r2SCAN gives MoGaB (space group No. 63) an absolute value of the nuclear quadrupole coupling constant of gallium of 16.5 MHz, a highest nuclear quadrupole resonance frequency of gallium of 8.55 MHz, a zz component of the B electric-field-gradient tensor in its principal axis system of 0.46 ×10²¹ V/m², an EFG asymmetry parameter η at the B site of 0.41, an absolute value of the nuclear quadrupole coupling constant of boron of 0.454 MHz and a highest nuclear quadrupole resonance frequency of boron of 0.233 MHz.
r2SCAN predicts that ZrMnZn17 (space group No. 160) has a mean atomic volume of 15 Å3/atom.
HSE06 gives Y6AgGe2S14 (space group P1) a size of the largest magnetic moment inside any silver atomic sphere of 0.23 μB and a size of the largest magnetic moment inside any sulfur atomic sphere of 0.14 μB.
HSE06 predicts that Hg2TcBr8 (space group No. 12) has a calculated band gap Eg of 2.1 eV.